{"formula": "Nb4Si3V", "sg": "C2/c", "case": "point defect Va_V^0, 32-atom cell", "xc": "HSE06", "DOS near E_F (about ±0.4 eV) [states/eV per atom]": 0.478}
{"formula": "CdPb2Te3", "sg": "P-3m1", "case": "(10-10) surface, 11.6 Å film", "xc": "optB88-vdW", "ionisation energy [eV]": 4.83}
{"formula": "Al4Cu2Fe", "sg": "R-3m", "case": "(0001) surface, 13.2 Å film", "xc": "SevenNet-0 (machine-learned potential)", "surface energy per unit area [J/m²]": 0.99}
{"formula": "Fe2MnNi", "sg": "I4/mmm", "xc": "PBEsol", "remark": "doubtful", "ΔE_f [eV atom⁻¹]": -0.03}
{"formula": "CsC2N5", "sg": "C2/c", "case": "(001) surface, 15.0 Å film", "xc": "r²SCAN+SOC", "electron affinity χ [eV]": 2.08}
{"formula": "Al4As3Ga2N3", "sg": "P3m1", "case": "point defect Si_Al (next to 4 As), 1 in 12", "xc": "vdW-DF3-opt1", "remark": "doubtful: it includes the strain energy of another functional's geometry", "ΔE_sub [eV]": 0.90}
{"formula": "MoNbSe4", "sg": "Cm", "xc": "rev-vdW-DF2", "DOS near E_F (about ±0.4 eV) [states/eV per atom]": 0.420}
{"formula": "ordered Zr0.75Ti0.25N", "sg": "I4/mmm", "case": "point defect H_i^0, 32-atom cell", "xc": "PBEsol", "DOS near E_F (about ±0.4 eV) [states/eV per atom]": 0.373}